We ran DFT (r2SCAN) on N on Se's site next to Ta on W's site in 2H-WSe2 (P63/mmc) (2H polytype, at the measured lattice, charge 0, atom: N with 2 W at 2.00 Å and 1 Ta at 2.02 Å, part of the defect) and found that its ground-state Bader charge of N is -1.27 e.
When an N atom (in a molecule with no bond to the surface; bonded to H and 2 Si) of intact adsorbed SiMe3(NHSiMe3) on amorphous Si$_3$N$_4$ (NH$_2$: 4.3 nm⁻², NH: 4.3 nm⁻²) (coverage = 0.86/nm2) is calculated with r2SCAN on r2SCAN+rVV10 geometries (remark: one small patch, and a learned potential made the glass; the surface is metastable, as it has a lower form), the ground-state Bader charge of N is -1.99 e, the Bader charge of N with the core hole (hole charge included) is -1.58 e and the change in adsorbate Bader electron population from the ground state to the core-hole state (overestimates electron transfer) is 0.09.
When the lithium-hafnium pair (Li$_{Al}$–Hf$_{Al}$) in AlN (aluminum nitride) (net charge -1 e) is calculated with DFT (r2SCAN), the atoms-in-molecules (AIM) charge of one nitrogen atom 1.4 Å from the defect's center is -2.06 e, the atoms-in-molecules (AIM) charge of one nitrogen atom 1.9 Å from the defect's center is -2.34 e, the N Bader charge averaged over 2 atoms located 2.7 Å from the center of the defect is -2.21 e, the Al Bader charge averaged over 2 atoms located 2.7 Å from the center of the defect is 2.40 e, the N Bader charge averaged over 2 atoms located 3.0 Å from the center of the defect is -2.35 e and the atoms-in-molecules (AIM) charge of one aluminum atom 3.4 Å from the defect's center is 2.40 e.
We ran DFT (r2SCAN) on the hydrogen-nitrogen pair (H$_{i}$–N$_{O}$) in cubic scandium oxide (charge 0, atom: N with 1 H at 1.03 Å, 4 Sc at 2.14 to 2.21 Å and 1 O at 2.76 Å, part of the defect) and found that its ground-state Bader charge of N is -1.68 e.
We ran r2SCAN on r2SCAN+rVV10 geometries on an N atom (in F4H3N2W; bonded to H, N and W; donating an H bond to O) of the adsorbed product of the step O-WF5* + N2H4 → O-WF4(NHNH2)* + HF (earlier: WF6 binds at O-H and loses F as HF) on α-cristobalite SiO2(101) with 4.9 single silanols per nm² (coverage 0.61 per nm²) (remark: the product may have lower forms) and found that its ground-state Bader charge of N is -0.75 e, its Bader charge of N with the core hole (hole charge included) is -0.81 e and its change in adsorbate Bader electron population from the ground state to the core-hole state (overestimates electron transfer) is 0.18.
When an N atom (in H3N2; bonded to 2 H and N, and to W of the surface) of the adsorbed product of the step N2H4 → NHNH2* + H* (N2H4 dissociates at a bond to H) on pristine tungsten (110) substrate (coverage = 0.88/nm2) is calculated with r2SCAN on r2SCAN+rVV10 geometries (remark: the product may have lower forms), the ground-state Bader charge of N is -0.89 e, the Bader charge of N with the core hole (hole charge included) is -1.02 e and the change in adsorbate Bader electron population from the ground state to the core-hole state (overestimates electron transfer) is 0.59.
When an N atom (in C8H25HfN4; bonded to H, 2 C and Hf; donating an H bond to N) of reacted Hf(NMe2)4 (turned into C8H25HfN4 (with H from the slab, on F)) on GaN(10-10), with one F on each top Ga and one H on each top N (coverage = 1.01/nm2) is calculated with r2SCAN on r2SCAN+rVV10 geometries (remark: other products may be lower), the ground-state Bader charge of N is -1.22 e, the Bader charge of N with the core hole (hole charge included) is -1.22 e and the change in adsorbate Bader electron population from the ground state to the core-hole state (overestimates electron transfer) is 0.11.
We ran DFT (r2SCAN) on the silicon-nitrogen pair (Si$_{La}$–N$_{O}$) in A-lanthanum oxide (charge 0, on the O site with 4 La at 2.37 to 2.45 Å, atom: N with 1 Si at 1.71 Å and 3 La at 2.50 to 2.62 Å, part of the defect) and found that its ground-state Bader charge of N is -2.00 e.
When an N atom (in a molecule with no bond to the surface; bonded to H and 2 C) of intact adsorbed pyrrole on amorphous HfO$_2$ with a surface OH density of 6.7 nm⁻² (coverage = 0.84/nm2) is calculated with r2SCAN on r2SCAN+rVV10 geometries (remark: one small patch, and a learned potential made the glass), the ground-state Bader charge of N is -1.34 e, the Bader charge of N with the core hole (hole charge included) is -1.25 e and the change in adsorbate Bader electron population from the ground state to the core-hole state (overestimates electron transfer) is 0.11.
We ran DFT (r2SCAN) on B on N's site next to interstitial H in h-BN (P63/mmc) (at the measured lattice, charge -1, atom: N with 3 B at 1.42 to 1.46 Å, 2.6 Å from the defect) and found that its ground-state Bader charge of N is -2.23 e and its change in N Bader charge relative to the perfect crystal is -0.01 e.
When an N atom (in C2H6N; bonded to 2 C, and to Ge of the surface) of the adsorbed product of the step Ti(NMe2)4 → Ti(NMe2)3* + NMe2* on clean Ge(100)-p(2×2) surface with asymmetric dimers (coverage = 0.78/nm2) is calculated with r2SCAN on r2SCAN+rVV10 geometries (remark: the product may have lower forms), the ground-state Bader charge of N is -1.26 e, the Bader charge of N with the core hole (hole charge included) is -1.20 e and the change in adsorbate Bader electron population from the ground state to the core-hole state (overestimates electron transfer) is 0.30.
When an N atom (bonded to 6 Ti at 2.15 to 2.17 Å; 3.0 Å from the defect's centre; 3.5 Å into the electrode from the electrode's outer plane that the polarization points away from) at O on N's site (3.5 Å into the electrode from the electrode's outer plane that the polarization points towards) in a stack of TiN(111)–orthorhombic Hf$_{0.5}$Zr$_{0.5}$O$_2$–TiN(111) sandwich structure with its oxygen content raised by 5.6 atoms/nm² is calculated with DFT (r2SCAN) (remark: one small model of the interface; the oxide has a head-to-head domain wall), the ground-state Bader charge of N is -1.82 e.